{"compound": "CsCu6P2", "space_group": "P4/mmm, #123", "method": "r²SCAN", "bulk modulus [GPa]": 51}
{"compound": "GaAlSb2", "space_group": "R3m, #160", "method": "r²SCAN", "bulk modulus [GPa]": 55}
{"compound": "Mn2CoNi", "space_group": "Fm-3m, #225", "method": "r²SCAN", "bulk modulus [GPa]": 183}
{"compound": "BaSr4O5", "space_group": "R-3m", "method": "r2SCAN+rVV10", "bulk modulus [GPa]": 92}
{"compound": "La3SmNi4", "space_group": "Pmm2", "method": "r²SCAN", "bulk modulus [GPa]": 58}
{"compound": "Zr8B5AsN4", "space_group": "P63/mmc, #194", "method": "r²SCAN", "bulk modulus [GPa]": 221}
{"compound": "ScInAl2O6", "space_group": "P21/m, #11", "method": "r²SCAN", "bulk modulus [GPa]": 225}
{"compound": "Li2H4TeO6", "space_group": "C2/m, #12", "method": "r2SCAN+rVV10", "bulk modulus [GPa]": 56}
{"compound": "Hf2GeSiO8", "space_group": "P-1, #2", "method": "r²SCAN", "bulk modulus [GPa]": 247}
{"compound": "tetragonal YSi2", "method": "r²SCAN", "bulk modulus [GPa]": 91}
{"compound": "Mg8Al11Sn8As27", "space_group": "I-4, #82", "method": "r2SCAN+rVV10", "bulk modulus [GPa]": 62}
{"compound": "Co2Ir3", "space_group": "P63/mmc", "method": "r²SCAN", "bulk modulus [GPa]": 301}